H-decorated N vacancy close to the interface of Si3N4 on Si(001), 2.1 Å into the amorphous Si3N4 from interface 1 by TASK (remark: one site in one model; one charge is only metastable; the passivant doesn't stay bonded at the defect; includes a wider rearrangement of the stack; the defect moves or rebonds away from this site; the same calculation in HSE06 missed its lab check) -> ε(+2/0) − E_VBM, Si -1.13 eV
reaction Mo((CH3)3CN)2Cl2* + B* → Mo((CH3)3CN)2Cl* + BCl* on Mo(110) precovered with 24.0 B per nm², 1.75 nm² cell by optB88-vdW//rev-vdW-DF2 (remark: the same calculation in rev-vdW-DF2 missed its lab check on clean surfaces' barriers; an adsorbed state may be short-lived; the barrier may be far too high, as the path may not begin at the reactant's lowest pose; the search may have missed a lower arrangement of the layer) -> activation energy relative to the separately adsorbed reactants 2.95 eV
the reaction Pt(MeCp)(CH3)3* + O* → Pt(CH3)3* + cyclo[C(CH3)(O)CHCHCHCH]* on Pt(111) by optB88-vdW//rev-vdW-DF2 (remark: this method puts whole depositions too far uphill) -> ΔE of reaction with adsorbates at infinite separation -2.06 eV
non-crystalline SnO2, reaction Sn-O + HBr → Sn-Br + H-O of one molecule with one Sn-O bond, at one 2.23 Å bond picked for a low transition state, with the attacked Sn bonded to 6 O, and the leaving O to 3 Sn at angles of 99° and 147° to the bond by PBE0-D3(BJ) on r2SCAN+rVV10 geometries (remark: a learned potential made the glass) -> computed gamma-point energy gap of the simulation cell before exposure to the molecule 3.02 eV
Mg6/Al(111), unreacted with the surface by r2SCAN+rVV10 (remark: this method missed its lab check) -> energy of the heaped or upright form relative to the flat-lying form 0.23 eV
a 3-atom Ag cluster on β-Si3N4(10-10) with 4.5 NH2 and 4.5 NH per nm², lowest form found, unreacted with the surface by rev-vdW-DF2 (remark: the same calculation in r2SCAN+rVV10 missed its lab check; may include a change of the surface itself) -> single-atom removal energy, referenced to an isolated adatom on the surface 0.98 eV
gaseous MoF4(NH2), name: amidotetrafluoromolybdenum by G0W0@ωB97X-D3(BJ)//ωB97X-D3(BJ) (remark: not checked against measurements) -> binding energy of occupied level 13, counted from the highest, with levels of like energy grouped 35.3 eV, binding energy of occupied level 14, counted from the highest, with levels of like energy grouped 36.1 eV, binding energy of occupied level 15, counted from the highest, with levels of like energy grouped 36.9 eV
S atom adsorbed on the surface of a freestanding 1T-PtSe2 monolayer by r2SCAN+rVV10 (remark: the carrier is lower when delocalised; such values missed their lab check) -> (0/-) thermodynamic transition level above the valence band edge 2.16 eV, (0/-) thermodynamic transition level below the conduction band edge -0.59 eV, ε(0/-1) − E_vac -3.79 eV
amorphous SiOₓ with x = 1.75 (modelled as Si40O70), reaction Si-O + HBr → Si-Br + H-O of one molecule with one Si-O bond, at one 1.62 Å bond picked as typical, with the attacked Si bonded to 4 O, and the leaving O to 2 Si at an angle of 127° to the bond by PBE0-D3(BJ) on r2SCAN+rVV10 geometries (remark: the glass is a bond-switching model; the attacked bond doesn't fully break) -> computed E_LUMO − E_HOMO at Γ for the TS cell 6.38 eV, computed E_g(Γ) of the product cell 6.53 eV
SiO2 film on the Si(111) substrate in model 2, O atom (bonded to 2 Si at 1.60 to 1.62 Å with an angle of 159°; 3.9 Å from the defect's centre; 1.9 Å into the amorphous SiO2 from the interface) at a Si dangling bond (backed by three Si, a centre of the Pb family) (charge -1; 0.6 Å into the Si from the interface) in a stack by r2SCAN ΔSCF on HSE06 geometries (remark: atoms' shifts narrowly missed their lab check; one small model of the interface) -> O 1s CLS vs. mean BE inside defect-free a-SiO2 -0.94 eV
o-phase Hf0.5Zr0.5O2 MIM stack (TiN(111) electrodes, O excess of 5.6 atoms nm⁻²), interstitial O (1.5 Å into the orthorhombic Hf0.5Zr0.5O2 from the electrode's outer plane that the polarization points away from; nearest its centre are O at 0.0 Å, Ti at 2.0 Å and Zr at 2.2 Å) in a stack by PBEsol on r2SCAN geometries (remark: atoms' shifts narrowly missed their lab check; one small model of the interface; the oxide has a head-to-head domain wall; includes a wider rearrangement of the stack; atoms move off their sites) -> initial-state shift in the 1s binding energy of one oxygen atom caused by the defect centered 2.6 Å away -0.19 eV, initial-state shift in the 1s binding energy of one oxygen atom caused by the defect centered 2.7 Å away -0.21 eV, initial-state shift in the 1s binding energy of one nitrogen atom caused by the defect centered 2.9 Å away 0.00 eV, defect-induced chemical shift of the oxygen 1s binding energy (initial state, one atom, 3rd highest value among 3 environments at 2.9 Å from the defect centre) -0.25 eV, defect-induced O 1s XPS binding energy shift in the initial-state approximation for an atom located 2.9 Å from the center of the defect, ranked 2nd of the 3 types there in descending order of value -0.13 eV, defect-induced chemical shift of the oxygen 1s binding energy (initial state, one atom, highest value among 3 environments at 2.9 Å from the defect centre) -0.03 eV
amorphous Al2O3 with 7.2 F per nm², C atom (bonded to 3 H and N; one of 4 alike) of intact adsorbed SiMe2(NMe2)2, coverage 0.90 per nm² by PBEsol ΔSCF on r2SCAN+rVV10 geometries (remark: not checked against measurements; one small patch, and a learned potential made the glass; the surface is metastable, as it has a lower form) -> C 1s core-electron binding energy shift (ΔCEBE) from C with 3 H and one N as bonded neighbors in an isolated Me2Si(NMe2)2 molecule 1.45 eV
Ni incorporated at one Si lattice site in the surface plane of CoSi2(110) with mixed Co–Si termination, Ni relaxes off the site by r2SCAN+rVV10 on rescaled rev-vdW-DF2 geometries (remark: the same calculation in rev-vdW-DF2 missed its lab check on pure metals; metastable, as the impurity lies lower away from the site) -> E_sub (Ni replacing Si, vs. solid Si and FM solid Ni) 0.64 eV, segregation energy relative to the equivalent site 3.8 Å below the surface (negative if this site is favored) -0.57 eV
one Cl atom on free-standing graphene with a divacancy whose 4 rim atoms each carry one H, where it lands by RPBE-D3(0) on r2SCAN+rVV10 geometries -> net spin magnetic moment μ_s 1 Bohr magnetons
Cu diffusion along the coincidence interface of Ru(0001) with β-Si3N4(0001), matched at 25:3 surface cells, rotated by 30°, Si3N4 strained by 2.6% and 2.6% by DFT-r2SCAN (remark: this method missed its lab check; an idealized interface) -> activation enthalpy of diffusion in the [2-1-10] direction, including any defect formation enthalpy 3.30 eV, activation enthalpy of diffusion in the [01-10] direction, including any defect formation enthalpy 3.30 eV, change in diffusion activation energy from bulk to boundary (direction of lowest activation energy) -1.45 eV, lowest grain-boundary diffusion activation energy relative to bulk, including the segregation energy -2.42 eV
amorphous 2:1:2 indium-gallium-zinc oxide, Ga atom (bonded to 4 O at 1.79 to 1.94 Å), defect-free, quenched sample 7 by DFT-r2SCAN (remark: such values missed their lab check; a learned potential made the glass) -> C_Q(⁷¹Ga) 33.0 MHz, electric-field-gradient (EFG) asymmetry η 0.47
CH3F(ads) → CH3(ads) + F(ads) on HfSi(210) (Si termination, b < c < a setting) by rev-vdW-DF2 (remark: this method missed its lab check; a structure isn't fully relaxed) -> forward barrier E_a,fwd, referenced to the adsorbed reactant 0.57 eV, apparent activation barrier, referenced to the gas-phase reactant -0.04 eV
C1 Zr1 in #225, in tension along [110], other stresses relaxed by DFT-r2SCAN (remark: past the first instability in r2SCAN) -> separation of the zirconium–carbon neighbours most extended by the load at 15% applied tensile strain 2.517 Å, separation of the zirconium–carbon neighbours most extended by the load at 17.5% applied tensile strain 2.547 Å, separation of the zirconium–carbon neighbours most extended by the load at 20% applied tensile strain 2.578 Å, separation of the zirconium–carbon neighbours most extended by the load at 22.5% applied tensile strain 2.609 Å, separation of the zirconium–carbon neighbours most extended by the load at 25% applied tensile strain 2.641 Å, separation of the zirconium–carbon neighbours most extended by the load at 27.5% applied tensile strain 2.672 Å
CuAu-type In0.5Ga0.5As, missing In atom neighboring Si at the In position (VIn–SiIn), In and Ga in alternate (001) planes (the real alloy is mostly random), charge -2, Cs symmetry by DFT-r2SCAN -> mean bond length d_Si–As from the defect Si to its 4 nearest As atoms (64-atom host supercell, 1×1×1 k-mesh) 2.425 Å, total magnetic moment (spin contribution) 0 Bohr magnetons
WBr5 + BCl3 → WBr4Cl + BBrCl2 (gas-phase ligand exchange) by ωB97X-D3(BJ) -> transition-state entropy at 298 K and 1 bar (relative to the separated reactants, doublet path, step 2 of 2) -181.0 J/(mol K), zero-point contribution to the transition-state enthalpy (relative to the separated reactants, doublet path, step 2 of 2) 0.4 kJ/mol
SiO2 (amorphous, ordinary density, from bond switching), reaction Si-O + H2 → Si-H + H-O of one molecule with one Si-O bond, at one 1.6 Å bond picked as typical, with the attacked Si bonded to 4 O, and the leaving O to 2 Si at an angle of 147° to the bond by r2SCAN+rVV10 (remark: this method missed its lab check on reaction energies; the glass is a bond-switching model) -> energy of reaction from the separated gas molecule and glass, negative when energetically favored 1.50 eV
pristine (-111) facet of monoclinic-phase ZrO2, ordered monolayer of the carboxylic acid C13H10O2 (R-COOH → RCOO* + H*, R = biphenyl-4-yl, H* on a surface anion), 4.51 molecules per nm², 2 per cell by rev-vdW-DF2 (remark: this kind of calculation missed its lab check; such tilts were far too large) -> average tail tilt angle from the surface normal 14 deg
Ga1 N1 in #186, recoiling N atom, wurtzite structure, bonded to 4 Ga, 192-atom cell at 0 K, kicked along [-0.79 -0.21 1 -0.34], 40° from pointing at a bonded neighbour, on a line that passes 1.2 Å from the Ga atom 1.5 Å ahead, one trajectory after a recoil of 42.8 eV by DFT-r2SCAN (remark: not checked against measurements) -> excess energy of the relaxed damaged cell over the undamaged cell 8.05 eV
monoclinic HfO2 in P21/c, Tc on Hf's site, charge +1, spin 1, about C1 symmetry, nucleus: Tc with 7 O at 1.93 to 2.15 Å, part of the defect and with the most spin by DD-PBE0 on HSE06 geometries (remark: not checked against measurements) -> e²qQ/h of ⁹⁹Tc -26.8 MHz
3C-SiC, Co at the Si position (CoSi), 3C polytype, charge -2, spin 3/2, about Td symmetry, nucleus: Si with 4 C at 1.82 to 1.90 Å, 3.07 Å from the atom with the most spin, mean of 12 alike by DFT-HSE06 (remark: the isotropic part lacks core polarization) -> ²⁹Si A-tensor principal component of least magnitude -1.73 MHz, ²⁹Si principal hyperfine coupling constant (intermediate in magnitude) -2.03 MHz, largest-magnitude principal component of A(²⁹Si) -2.91 MHz
anatase (TiO2), Co at the Ti position (CoTi), charge 0, spin 1/2, about C2v symmetry, nucleus: O with 1 Co at 1.92 Å and 2 Ti at 1.92 Å, 1.92 Å from the atom with the most spin by DFT-HSE06 (remark: a lower, rearranged state exists; the sign means little, as η is near 1) -> nuclear quadrupole coupling constant of ¹⁷O -4.27 MHz, EFG asymmetry (V_xx − V_yy)/V_zz 0.98
bare C54-TiSi2(001), recoil ejection of Ti from the surface, kick along the outward normal to the Ti atom, which has 2 Ti-Ti and 8 Ti-Si bonds to the surface and lies 0.07 Å below the highest atom, 1.57 nm² cell at 0 K by r2SCAN molecular dynamics (remark: not checked against measurements; the free atom's calculated spin isn't the real one's) -> recoil energy threshold 6.94 eV, ratio of threshold recoil energy to frozen-atom removal energy 1.06
a-InZnO (In:Zn = 1:1), Zn atom (bonded to 4 O at 1.92 to 2.11 Å), defect-free, quenched sample 7 by DFT-r2SCAN (remark: such values missed their lab check; a learned potential made the glass) -> electric quadrupole interaction constant C_Q(⁶⁷Zn) 24.7 MHz, electric-field-gradient (EFG) asymmetry η 0.80
a-InZnO (In:Zn = 1:5), O atom (bonded to 4 Zn; 3.41 Å from the defect) (the higher in shift of 2 such) at interstitial H (charge +1; as a hydroxyl; nearest metals Zn at 2.2 Å, Zn at 2.4 Å, Zn at 2.6 Å, Zn at 2.7 Å and In at 2.8 Å) by DFT-r2SCAN (remark: not checked against measurements; a learned potential made the glass; without the cell's charged background, about 0.2 eV higher per unit of positive charge; with the core hole its sign may differ) -> O 1s binding energy shift without final-state effects, relative to the O average in the defect-free film 0.28 eV, initial-state O 1s core-level binding energy shift relative to the same atom in the defect-free structure 0.12 eV
ZB InP, P-on-In antisite defect neighboring a P-on-In antisite defect (PIn–PIn), charge +2, Cs symmetry, local vibrational mode: the 10th highest of 12 found about its light atoms, in a phonon gap by DFT-r2SCAN (remark: the defect has a further local mode, which wasn't calculated; further local modes may be missing; may depend on the cell's size and k-points) -> share of the mode's kinetic energy on the defect's P with the shorter distance to its nearest P 0.17, kinetic-energy fraction of the mode carried by the higher-contributing of 2 P atoms 2.28 Å from the defect's P 0.12, kinetic-energy fraction of the mode carried by the higher-contributing of 2 P atoms 2.25 Å from the defect's P 0.07, kinetic-energy share of the mode on the defect's P lying farther from its nearest P neighbour 0.06, fraction of the mode's kinetic energy on one P atom 2.23 Å from the defect P atom 0.06, fractional contribution to the mode kinetic energy from the lesser contributor of 2 phosphorus atoms 2.25 Å from the defect's phosphorus 0.04
Ga1 In1 O4 Zn1 in #10, F at an interstitial site neighboring F at the O position (F_i–F_O), with its cations ordered, on the O site with 2 Ga + 2 Zn neighbours at a mean 1.99 Å, net spin 1 μB at charge +1 and 0 μB at charge 0 by DD-r2SCAN (remark: from an extrapolated curve; such values missed their lab check) -> E_rel (q = +1, from the q = 0 geometry) 1.18 eV, electron–phonon coupling strength (Huang–Rhys factor) in charge state +1, from the geometry of charge state 0 44
CHCHCHCHCHCHO adsorbed on Rh(100) by optB88-vdW//rev-vdW-DF2 (remark: the same calculation in rev-vdW-DF2 missed its lab check) -> formation energy referenced to gas-phase CH4, H2O and H2 4.57 eV